Computed values

Crystal  Space group  System  Functional  Remark  E_vac − E_CBM [eV]
Ge4SSe2Te  Pm  sheet, 2 layers  rVV10  doubtful  3.69
KNaCdSnS₄(100)  I4̄  17.4 Å thin film  r²SCAN+rVV10  -  4.03
SnGe₂(001)  I4₁/amd  d_slab = 9.0 Å, hydrogen termination  DFT (r2SCAN)  -  4.00
Ga₂AlAsTe₃(010)  Cm  8.2 Å thin film  HSE03  -  4.00
Cd₃S₂Te(101̄0)  P6₃mc  7.4 Å thin film  HISS  -  3.84
Rb₂AuCuTe₂  -  (100)-oriented slab, ~8 Å thick, indexed on the ordered crystal's axes, outermost Rb replaced by K  PBEsol+SOC  -  2.52
CaZnTeO5  C2/c  (110) surface, 10.1 Å film  hybrid DFT (HSE06)  -  3.23
HfGeO4  P4/nbm  (100) surface, 10.2 Å film  r²SCAN+D3(BJ)-ATM  -  3.58
Na₃AuO₂(100)  P4₂/mnm  9.7 Å thin film  DFT (r2SCAN)  -  1.89
W₂Mo₃Se₁₀  -  two-dimensional (2D) nanosheet  TASK  -  3.58
BeZnS₂  -  (010)-oriented slab, film thickness ~7 Å, {110}-oriented with respect to the parent cubic axes, Te in place of the outermost S  DFT (r2SCAN)  -  3.03
WSSe  Pmma  two-dimensional (2D) nanosheet, number of layers: 2  rVV10  -  4.01
PbHfO₃(112̄0)  R3̄  8.5 Å thin film  DFT (r2SCAN)  -  2.47
trigonal Li₂ZrF₆(112̄0)  -  10.0 Å thin film  DFT (PBEsol)  -  2.30
Pb₄SnSe₂Te₃(010)  Cm  6.7 Å thin film  DFT (r2SCAN)  -  3.98
TlCrVI6  P312  (11-20) surface, 14.2 Å film  hybrid DFT (HSE06)  -  4.76